Co impurity at the (112̄4) symmetric tilt boundary with [11̄00] tilt axis in hexagonal close-packed Ru, most stable site, one solute atom per 0.65 nm²
functional: r2SCAN meta-GGA
shortest Co-Ru distance from the solute: 2.31 Å
Bader charge of the Co solute: 0.18 e
Hirshfeld magnetic moment of the Co solute: 1.63 μB
Voronoi volume of the Co solute: 13.5 Å³